First-principles data

At the r2SCAN level, Ba3Ho2Cu2PtO10 [C2/m] (remark: 4f levels left out) shows a ΔE_hull of 0.0 meV per atom, a crystal density of 7.92 g/cm^3, a total magnetic moment μ_tot excluding 4f electrons of 0.00 μB per formula unit and a formation energy per atom including spin-orbit coupling of -2.431 eV per atom.
At the r2SCAN level, Ag3LiO6Ru2 [No. 12] (absolute temperature 600 K) shows a median mean free path (MFP) of heat-conducting phonons of 18 nm, a κ-weighted median phonon speed of 2.9 km/s and a median relaxation time of heat-carrying phonons of 7.0 ps.
According to r2SCAN+SOC, electron transport in BiMg2SbSr [No. 156] (remark: The undoped crystal's own electrons and holes change the coefficient by 10 μV/K or more up to 10¹⁸ per cm³ at 900 K, and the second set's often at heavier doping and lower temperature too. Those values hang on the gap, and on giving electrons and holes the same relaxation time. r2SCAN usually makes a gap too narrow. HSE06 gives these bands a gap of 0.86 eV) has a thermoelectric power at 900 K and a carrier density of 1e+18 cm⁻³ of -437 uV/K, a thermoelectric power at 900 K and a carrier density of 1e+19 cm⁻³ of -458 uV/K, a thermoelectric power at 900 K and a carrier density of 1e+20 cm⁻³ of -268 uV/K and a thermoelectric power at 900 K and a carrier density of 1e+21 cm⁻³ of -97 uV/K.
According to r2SCAN+rVV10, C10H6Cl6N2Zn [No. 117] has a mean phonon frequency ⟨ω⟩ for Zn atoms of 138 cm⁻¹, a mean phonon frequency ⟨ω⟩ for C atoms of 852 cm⁻¹, a mean phonon frequency ⟨ω⟩ for N atoms of 735 cm⁻¹, a mean phonon frequency ⟨ω⟩ for H atoms of 1670 cm⁻¹ and a mean phonon frequency ⟨ω⟩ for Cl atoms of 192 cm⁻¹.
At the r2SCAN+rVV10 level, Ge4Sb2Te7 [R-3m] shows a volume of 28.7 Å³ per atom.
According to r2SCAN+SOC, AgBSe2 [No. 2] (remark: The undoped crystal's own electrons and holes change the coefficient by 10 μV/K or more up to 10¹⁸ per cm³ at 900 K, and the second set's often at heavier doping and lower temperature too. Those values hang on the gap, and on giving electrons and holes the same relaxation time. r2SCAN usually makes a gap too narrow. HSE06 gives these bands a gap of 1.67 eV) has an electrical conductivity per relaxation time σ/τ of the undoped material in its most conductive direction at 600 K of 0.00017 ×10¹⁸ per Ω m s, an electrical conductivity per relaxation time σ/τ of the undoped material in its most conductive direction at 900 K of 0.013 ×10¹⁸ per Ω m s, a σ_2/τ (undoped, 600 K) of 9.1e-05 ×10¹⁸ per Ω m s, a σ_2/τ (undoped, 900 K) of 0.0063 ×10¹⁸ per Ω m s, a σ/τ (no doping, third principal direction, T = 600 K) of 3.1e-05 ×10¹⁸ per Ω m s and a σ/τ (no doping, third principal direction, T = 900 K) of 0.0023 ×10¹⁸ per Ω m s.
According to r2SCAN, GeNa2O4Yb [No. 121] (absolute temperature 300 K) has a 50% thermal conductivity accumulation frequency of 51 cm⁻¹ and a 90% thermal conductivity accumulation frequency of 160 cm⁻¹.
According to HSE06+SOC, p-type transport in Al2CaO6Ti [No. 15] (remark: The holes are so heavy that they may hop rather than move in bands, which the calculation assumes) has a thermoelectric power at 900 K and a carrier density of 1e+18 cm⁻³ of 850 uV/K, a thermoelectric power at 900 K and a carrier density of 1e+19 cm⁻³ of 651 uV/K, a thermoelectric power at 900 K and a carrier density of 1e+20 cm⁻³ of 453 uV/K and a thermoelectric power at 900 K and a carrier density of 1e+21 cm⁻³ of 256 uV/K.